Computed values

* β-Si3N4(0001) with NH2 and NH coverages of 6.0 and 6.0 nm⁻², band of the antisymmetric Si-N stretch of NH bonded to two Si (one mode per cell) at the reacting site after the step N-H* + HfBr4 → N-HfBr3* + HBr, cell area 1.5 nm²: r²SCAN+rVV10 (remark: such values missed their lab check in r2SCAN+rVV10; the product may have lower forms) harmonic wavenumber 969 cm-1
* Q³ α-cristobalite SiO2(101) surface (4.9 SiOH nm⁻²), band of the umbrella of CH3 bonded to Si (3 modes per cell) at the reacting site before the step O-SiMe3* + GaMe3 → O-GaMe2* + SiMe4 (earlier: SiMe3(NMe2) binds at O-H and loses NMe2 as HNMe2), cell area 1.6 nm²: r²SCAN+rVV10 (remark: such values missed their lab check in r2SCAN+rVV10) harmonic wavenumber (intensity-weighted mean) 1272 cm-1, harmonic wavenumber with D in place of H 1013 cm-1
* aminated monoclinic HfO2(001), with 3.8 bridging NH2 and 3.8 bridging OH per nm², band of the scissor of NH2 bonded to two Hf (3 modes per cell) at the reacting site before the step N-H* + HfCl4 → N-HfCl3* + HCl, 1.1 nm² cell: r²SCAN+rVV10 (remark: such values missed their lab check in r2SCAN+rVV10) harmonic wavenumber (intensity-weighted mean) 1561 cm-1, harmonic wavenumber with D in place of H 1149 cm-1
* bare (110)-oriented Mo, band of the symmetric W-F stretch of F bonded to Mo and W (one mode per cell) at the reacting site after the step WF5* → WF4* + F* (earlier: WF6 dissociates at its bond to F), cell area 1.1 nm²: r²SCAN+rVV10 (remark: such values missed their lab check in r2SCAN+rVV10; other bonds also changed, which the equation doesn't show; the product may have lower forms) harmonic wavenumber 525 cm-1
* C-type yttria, missing oxygen atom next to nitrogen at the oxygen position, charge 0, C1 symmetry, local vibrational mode: the only one, mainly a stretch of Y-N: r2SCAN (remark: its lab check passed, but had no case like this; may lie within the host's longitudinal optical band) harmonic wavenumber 645 cm-1, harmonic wavenumber (¹⁵N in place of ¹⁴N at the defect's N) 631 cm-1
* bare (0001)-oriented Ru, band of the symmetric W-F stretch of F bonded to Ru and W (one mode per cell) at the reacting site after the step WF6 → WF5* + F*, cell area 1.0 nm²: PBEsol (remark: such values missed their lab check in r2SCAN+rVV10; the product may have lower forms) harmonic wavenumber 523 cm-1
* amorphous InGaZnO4 with 6.9 OH/nm², band of the symmetric C-H stretch of CH2 bonded to C and Zn (one mode per cell) at the reacting site before the step O-H* + O-ZnEt* → (O)2Zn* + C2H6 (earlier: ZnEt2 binds at O-H and loses Et as C2H6), cell area 1.2 nm²: rev-vdW-DF2 (remark: such values missed their lab check in r2SCAN+rVV10; one small patch, and a learned potential made the glass) harmonic wavenumber 2943 cm-1
* AlN(10-10) surface with each top-layer Al capped by one OH and each top-layer N by one H, band of the Al-O stretch of O bonded to Al and Hf (mixed with the Hf-O stretch of O bonded to Al and Hf; one mode per cell) at the reacting site after the step O-H* + Hf(NMe2)4 → O-Hf(NMe2)3* + HNMe2, cell area 0.9 nm²: PBEsol (remark: the product may have lower forms) harmonic wavenumber 867 cm-1